Computed values

Cu2BeGeTe4 (space group I-4) by AMSET without the carriers' screening of phonons (r²SCAN's bands fitted to HSE06's, with spin-orbit coupling) → μ_p at 600 K from AMSET 260 cm²/Vs, AMSET-predicted Seebeck coefficient α at n_h = 10¹⁹ cm⁻³ and T = 600 K 339 μV/K, AMSET hole mobility along the second-best axis at 600 K 245 cm²/Vs, Fröhlich scattering rate for holes in the pristine material at 600 K 13.6 per ps, polar optical phonon (POP) fraction of intrinsic hole scattering at 600 K 81 %, σ (p = 10¹⁹ cm⁻³, 600 K, AMSET) 237 S/cm
Li2MgSiS4 (space group Pmn2_1) by AMSET without the carriers' screening of phonons (r²SCAN's bands fitted to HSE06's, with spin-orbit coupling) → μ_p at 600 K from AMSET 2 cm²/Vs, p-type PF_max (AMSET, 600 K) 2.4 μW/(cm K²), AMSET-predicted Seebeck coefficient α at n_h = 10¹⁹ cm⁻³ and T = 600 K 499 μV/K, figure of merit zT at 600 K and optimal hole doping, using an assumed value of κ_l 0.14, AMSET hole mobility along the second-best axis at 600 K 1 cm²/Vs, Fröhlich scattering rate for holes in the pristine material at 600 K 416.3 per ps